Computed values

We ran r2SCAN+rVV10 on YAgTeS [P3m1] and found that its net magnetic moment is 0.0 μB per atom. We ran r2SCAN+rVV10 on rhombohedral MgCoCuZn2As3 [R3m] and found that its net magnetic moment is 0.0 μB per atom.